DFT results

Pd2AuZn (Fm-3m) was studied in HSE06, where its theoretical energy gap equals 0.00 eV.
Within SevenNet-l3i5 (machine-learned potential), a monoclinic La6GeTe3S2(010) slab (#12) (6.4 Å thick) is found to have a γ_surf of 0.58 J/m^2.
A neutral Pd monovacancy in monoclinic Y3Pd2Si3 (#11) (32-atom simulation cell, with respect to the elemental phases) was studied in r2SCAN, where its formation enthalpy equals 2.55 eV.
a tetragonal Ta8Sn(110) slab (#139) (20.8 Å thick) was studied in LDA, where its density of states within about 0.2 eV of the Fermi energy equals 1.089 states/eV per atom.